Computed values

With DFT-LDA, we obtain for tetragonal MnFe2Pt3 (P4/mmm, no. 123) (remark: not the ground state) an average DOS within approximately ±0.2 eV of the Fermi level of 1.079 states/eV per atom, a near-EF spin polarization of -31.78 % and a maximum spin magnetic moment on a single atom of 3.551 μ_B.
With HISS+SOC, we obtain for hexagonal LaPdSi (P-6m2, no. 187) (under uniaxial strain of +2.4% in the [1-100] direction, other dimensions fixed) an average DOS within approximately ±0.2 eV of the Fermi level of 0.559 states/eV per atom, an average Fermi velocity of 5.091 10⁵ m/s, an energy difference ΔE with respect to the unstrained lattice of 6.230 meV atom⁻¹ and a stress along the uniaxial loading direction (positive for tension) of 3.495 GPa.
With r²SCAN, we obtain for hexagonal Nb4Se3S (P-6m2, no. 187) (at 10 GPa) (remark: doubtful: the average over energy may be far from the value at the Fermi level itself, and can even change the other way) an average DOS within approximately ±0.2 eV of the Fermi level of 0.477 states/eV per atom.
With GGA-PBEsol, we obtain for Ti2CuAg3 (P-6m2) (+0.75% biaxial strain in the (11-20) plane) an average DOS within approximately ±0.2 eV of the Fermi level of 0.755 states/eV per atom, an energy difference ΔE with respect to the unstrained lattice of 1.216 meV atom⁻¹ and an average in-plane normal stress (+ tensile, − compressive) of 1.663 GPa.
Calculations on tetragonal MgScHf (I4mm, no. 107) with HSEsol yield an average DOS within approximately ±0.2 eV of the Fermi level of 0.414 states/eV per atom and an average Fermi velocity of 4.491 10⁵ m/s.
Calculations on Pt8AgAu (P2/m) with r²SCAN yield an average DOS within approximately ±0.2 eV of the Fermi level of 1.299 states/eV per atom.
Calculations on Cu3InC (Pm-3m) with r²SCAN yield an average DOS within approximately ±0.2 eV of the Fermi level of 0.318 states/eV per atom.
With HSE, we obtain for orthorhombic ZrNbNiSi3 (Amm2, no. 38) an average DOS within approximately ±0.2 eV of the Fermi level of 0.309 states/eV per atom.
With r²SCAN, we obtain for hexagonal TiRu3 (P6_3/mmc, no. 194) an average DOS within approximately ±0.2 eV of the Fermi level of 1.150 states/eV per atom.
With rSCAN, we obtain for orthorhombic SnGe5 (Imm2, no. 44) ((010) in-plane biaxial strain of +1.5%) an average DOS within approximately ±0.2 eV of the Fermi level of 0.018 states/eV per atom.
With r²SCAN, we obtain for tetragonal Ir5Al4Ge (P4/mmm, no. 123) (uniaxial [110] strain of +1%) (remark: doubtful) an average DOS within approximately ±0.2 eV of the Fermi level of 0.309 states/eV per atom.
Calculations on orthorhombic VWRhPd (Pmmm, no. 47) with GGA-PBEsol yield an average DOS within approximately ±0.2 eV of the Fermi level of 0.605 states/eV per atom, an average Fermi velocity of 5.189 10⁵ m/s, a VRH shear modulus G of 139.3 GPa, a Hill Young's modulus EH of 357.3 GPa, a Poisson's ratio (Voigt–Reuss–Hill average) of 0.282 and a polycrystalline longitudinal sound velocity of 5.903 km s⁻¹.
With r²SCAN, we obtain for orthorhombic YNiC2 (Amm2, no. 38) an average DOS within approximately ±0.2 eV of the Fermi level of 0.280 states/eV per atom and an average Fermi velocity of 3.902 10⁵ m/s.
Calculations on rhombohedral Ga2SbSe (R-3m, no. 166) with GGA-PBEsol yield an average DOS within approximately ±0.2 eV of the Fermi level of 0.365 states/eV per atom and an average Fermi velocity of 9.979 10⁵ m/s.
With GGA-PBEsol, we obtain for CaZnGe (F-43m) an average DOS within approximately ±0.2 eV of the Fermi level of 0.110 states/eV per atom, a VRH shear modulus G of 28.10 GPa, a Hill Young's modulus EH of 71.96 GPa, an elastic constant C11 of 102.2 GPa, an elastic constant C12 of 30.90 GPa and an elastic constant C44 of 23.94 GPa.
Calculations on RhCu (Pm-3m) with HSE12 yield an average DOS within approximately ±0.2 eV of the Fermi level of 0.394 states/eV per atom, a near-EF spin polarization of -66.06 %, a VRH shear modulus G of 68.20 GPa, a Hill Young's modulus EH of 183.2 GPa, an elastic constant C11 of 220.1 GPa and an elastic constant C12 of 182.4 GPa.
Calculations on orthorhombic Ti2VMoSi4 (Pmm2, no. 25) with HLE17 yield an average DOS within approximately ±0.2 eV of the Fermi level of 0.667 states/eV per atom.
Calculations on WRu3Si2 (P4/mmm) with rev-vdW-DF2 yield an average DOS within approximately ±0.2 eV of the Fermi level of 0.370 states/eV per atom.
With WC, we obtain for hexagonal HfPt2Ga (P6_3/mmc, no. 194) an average DOS within approximately ±0.2 eV of the Fermi level of 0.426 states/eV per atom.
Calculations on Ti2Mo (Cmcm) with rev-vdW-DF2 yield an average DOS within approximately ±0.2 eV of the Fermi level of 1.327 states/eV per atom.
With r2SCAN+SOC, we obtain for CsCl-type RhAl an average DOS within approximately ±0.2 eV of the Fermi level of 0.249 states/eV per atom.
With HISS, we obtain for NbVW (P-3m1) (+1.8% shear strain between [0001] and [1-100]) (remark: doubtful: it relaxed to a cell whose proportions differ from the given one's by over 8%) an average DOS within approximately ±0.2 eV of the Fermi level of 0.761 states/eV per atom, an energy difference ΔE with respect to the unstrained lattice of 1.202 meV atom⁻¹ and a shear stress of 1.260 GPa.
With r2SCAN+rVV10, we obtain for cubic Pd2NiSn (Fm-3m, no. 225) an average DOS within approximately ±0.2 eV of the Fermi level of 0.550 states/eV per atom and an average Fermi velocity of 6.293 10⁵ m/s.
Calculations on orthorhombic SrYPtGa (Amm2, no. 38) with WC yield an average DOS within approximately ±0.2 eV of the Fermi level of 0.729 states/eV per atom and an average Fermi velocity of 3.168 10⁵ m/s.